Computed values

A (100) slab of AlCu3Ti2 in Cmmm (8.3 Å film) was studied in r2SCAN meta-GGA (remark: doubtful), where its WF equals 4.3 eV. Within HSE06 hybrid DFT, a (11-20) slab of NiLaSi2 in R-3m (5.9 Å film) is found to have a calculated band gap of 0.0 eV. Within r2SCAN meta-GGA, Bi_Sn in SnFeAg2S4 in Fmm2 (1 in 4) (remark: doubtful) is found to have a total spin moment ms of the cell of 0.406 μB and a maximum site-projected spin moment of 3.371 μB. A (010) slab of Zr2YCa3N6 in C2/m (5.0 Å film) was studied in MVS, where its WF equals 3.7 eV. Within HSE06 hybrid DFT, a (110) slab of BiNiLa in F-43m (11.7 Å film) (remark: doubtful: it includes the strain energy of another functional's geometry) is found to have a surface formation energy of 0.9 J m-2. Neutral Ga_Ag (site 2 of 4) in Ga3Ag5Sr2 in P-4m2 (30-atom cell, from the pure elements) was studied in BEEF-vdW (remark: doubtful: it includes the strain energy of another functional's geometry), where its ΔEf equals -0.2 eV. MgCN2 in R-3m was studied in HISS, where its calculated Eg^dir equals 6.479 eV. A (100) slab of CoTi2 in I4/mmm (11.8 Å film) was studied in PBEsol+SOC, where its calculated band gap equals 0.0 eV. As measured, bulk CoTi2 (Fd-3m) has a band gap of 0 eV (a metal, no gap). Within HSE06 hybrid DFT, a neutral N interstitial in YAg2Si2 in I4/mmm (25-atom cell, from the pure elements) (remark: doubtful: it includes the strain energy of another functional's geometry) is found to have a ΔEf of 0.9 eV. Within r2SCAN meta-GGA, ZrHf2C2N in P-3m1 is found to have an E_form of -1.4 eV/atom. Within HSE06 hybrid DFT, the (001) surface of Ir8Rh2Co in C2/m (11.6 Å film) (remark: doubtful: it includes the strain energy of another functional's geometry) is found to have a surface formation energy of 3.0 J m-2. Within GGA-PBEsol, ordered CdSn0.5Ge0.5P0.5Sb1.5 in P1 is found to have a shear sound speed (polycrystalline) of 1.958 km/s and a θD from elastic constants of 209.5 K. The (001) surface of Y2InN in Cmcm (7.2 Å film) was studied in r2SCAN+D3(BJ), where its calculated band gap equals 0.0 eV. Neutral V_O in AuO in C2/c (32-atom cell, O-rich) was studied in GGA-PBEsol, where its ΔEf equals 1.7 eV. A (100) slab of Pt2LaMg2 in I4/mmm (10.2 Å film) was studied in HSE06 hybrid DFT, where its WF equals 3.5 eV. Within DFT-LDA, a sheet of TiMoSe4 in Cm (3 layers) is found to have an energy of cleavage of 0.3 J m-2. Within HSE06+D3, a sheet of Hf2ZrSe4Te2 in Cm (1 layer) is found to have a calculated band gap of 0.6 eV. Neutral S_W (site 2 of 3) in W3NbS7Se in P3m1 (36-atom cell, from the pure elements) was studied in rev-vdW-DF2, where its ΔEf equals 5.3 eV. Within rVV10, Ni substituting for Ga in β-GaSe in P63/mmc (1 in 16) is found to have a total spin moment ms of the cell of 1.062 μB and a maximum site-projected spin moment of 0.684 μB. Within vdW-DF3-opt2, neutral Va_W in WV in Pm-3m (32-atom cell) is found to have an electronic DOS in a window of about ±0.4 eV centered on the Fermi energy of 0.921 states/eV per atom. A neutral In-on-Ga antisite in In2GaAlSb4 in P-4m2 (32-atom cell, from the pure elements) was studied in GGA-PBEsol, where its ΔEf equals 0.1 eV. The (110) surface of HfFeB4 in Cmmm (11.1 Å film) was studied in r2SCAN meta-GGA, where its WF equals 5.4 eV. Within r2SCAN+rVV10, Zn3Cd3Sn5GeAs12 in P1 (remark: doubtful: it includes the strain energy of another functional's geometry) is found to have an E_form of -0.2 eV/atom. Within HSE06 hybrid DFT, a (100) slab of Bi2Pd4Ca in P42/mnm (8.0 Å film) is found to have a calculated band gap of 0.0 eV.